First-principles data

| Formula | Symmetry | Functional | Result |
|---|---|---|---|
| Th3P4-type Nd₃Te₄ | - | r²SCAN+rVV10 | mean Bader effective charge Q_B of Nd 1.64 e; mean Bader effective charge Q_B of Te -1.23 e |
| C12H16CuN2O8 | P-1 | r²SCAN+rVV10 | Pugh's ratio B/G 3.26; longitudinal speed of sound 4.68 km s⁻¹; transverse wave speed c_T 2.18 km s⁻¹; average speed of sound 2.46 km s⁻¹; T_Debye 358 K; amorphous limit of the lattice thermal conductivity 1.2 W/m·K |
| TlCoTiS₃ | P2₁/m | HSE06 | calculated minimum direct band gap 1.16 eV; calculated fundamental gap including spin–orbit effects 1.03 eV |
| Ca5UN4 | C2/m | r2SCAN | magnetization M 0.0 μ_B/atom |
| CaFeBN | P4/nmm | r2SCAN | mean Bader effective charge Q_B of Ca 1.47 e; mean Bader effective charge Q_B of Fe 0.14 e; mean Bader effective charge Q_B of B 0.49 e; mean Bader effective charge Q_B of N -2.10 e |
| Li₅GaS₄ | P2₁/m | r2SCAN | m_h* (2° from a*) 0.37 m_e; hole effective mass at 2° from the c axis 2.4 m_e; b-axis hole effective mass 3.0 m_e |
| Zr₂RhGe | Pmc2₁ | r2SCAN | mean Bader effective charge Q_B of Zr 1.56 e; mean Bader effective charge Q_B of Rh -1.68 e; mean Bader effective charge Q_B of Ge -1.43 e |
| BaEuAl4O8 | P-31m | HSE06 | calculated minimum direct band gap 2.21 eV |
| K₂Pb₂TeSe₂ | C2/m | r²SCAN+rVV10 | nearest-neighbour bond length d(Pb–Se) 2.78 Å; nearest-neighbour bond length d(Pb–Te) 3.14 Å; nearest-neighbour bond length d(K–Te) 3.41 Å |
| Cd₂OTe | I4̄2d | r2SCAN | bulk modulus 66 GPa |
| GaSiPS | P3m1 | HSE06 | calculated minimum direct band gap 2.74 eV; calculated fundamental gap including spin–orbit effects 1.71 eV |
| C₂₀H₁₂ClFO₂S | P1̄ | r²SCAN+rVV10 | m_e* (DOS) 3.9 m_e; effective density of states at the conduction band edge at 300 K 1.9e+20 cm⁻³; energy difference between the first and second conduction bands 0.07 eV; effective mass of holes 2.2 m_e; hole DOS effective mass 3.0 m_e; effective density of states for holes at T = 300 K 1.3e+20 cm⁻³ |